DFT results

HSE06 hybrid DFT predicts that the Fe₂NiGa(100) surface (No. 139) (slab thickness = 6.9 Å) (remark: doubtful) has a work function of 4.2 eV.
HSE06 hybrid DFT gives the 211 MAX phase Hf₂AlC(11-20) surface (slab thickness = 6.5 Å) a work function of 3.2 eV.